Formula, Symmetry, System, Functional, Remark, Result
"substitutional Al_N in the a-HfO2-based stack between TiN(001) electrodes, O excess 5.2 nm⁻²", -, "0.7 Å from the outermost atomic plane of the electrode at interface 1, coordinated by 1 Hf and 5 Ti, 8.6×10¹³ cm⁻²", DFT-PBEsol, one site in one model; the defect moves or rebonds away from this site; includes another atom's leaving its site, Bader charge of the Al atom 2.00 e
a-AlF3, -, "top Al atom (originally bonded to 5 F) carrying 2 I (the surface has 2 F fewer), 1.39 nm² surface cell", r2SCAN+rVV10, one site of one small amorphous model, Bader charge of the Al atom 2.49 e; total Bader charge of the ligands -1.43 e; outward displacement of the Al atom 0.13 Å; length of the Al atom's shortest bond to the surface 1.82 Å; number of the Al atom's remaining bonds to the surface 3
wurtzite CdS, P63mc, Al on Cd's site, r2SCAN+rVV10, -, Bader charge of the Al atom (defect charge +1) 2.36 e
ceria (CeO2), Fm-3m, Al on Ce's site, DFT-r2SCAN, -, Bader charge of the Al atom (defect charge +3) 2.58 e; Bader charge of the Al atom (defect charge +2) 2.58 e; Bader charge of the Al atom (defect charge +1) 2.58 e; Bader charge of the Al atom (defect charge -1) 2.56 e
clean surface of amorphous Al2O3, -, "top Al atom (originally bonded to 3 O) carrying 3 Cl and 1 PMe3 (the surface has 3 H on its O atoms), 1.11 nm² surface cell", r2SCAN+rVV10, a state may be metastable; one patch of a glass that a learned potential made, Bader charge of the Al atom 2.47 e; total Bader charge of the ligands -2.45 e; outward displacement of the Al atom 1.80 Å; length of the Al atom's shortest bond to the surface 1.79 Å; number of the Al atom's remaining bonds to the surface 1
rhombohedral Sb2Te3, -, substitutional Al on the Sb site, r2SCAN+rVV10, -, Bader charge of the Al atom (defect charge 0) 1.84 e
Si2CN4, Aea2, substitutional Al on the Si site, DFT-r2SCAN, -, Bader charge of the Al atom (defect charge -1) 2.54 e
cubic SrTiO3, Pm-3m, Al on Sr's site, DFT-r2SCAN, -, Bader charge of the Al atom (defect charge +1) 2.57 e
2H-WSe2, -, substitutional Al on the W site, r2SCAN+rVV10, this charge state isn't settled, Bader charge of the Al atom (defect charge -1) 2.27 e
Al substituting for Mo in an amorphous Al2O3 capacitor with Mo(110) electrodes and 6.2 additional O atoms per nm², -, "1.0 Å from the outermost atomic plane of the electrode at interface 1, coordinated by 6 Mo and 3 O, 8.9×10¹³ cm⁻²", LAK, one site in one model, Bader charge of the Al atom 1.88 e
ordered Ge0.25Si0.75, P-4m2, "interstitial Al, alloy with ordered site occupancies", DFT-r2SCAN, "may be far off, from a poor partition", Bader charge of the Al atom (defect charge +1) 1.62 e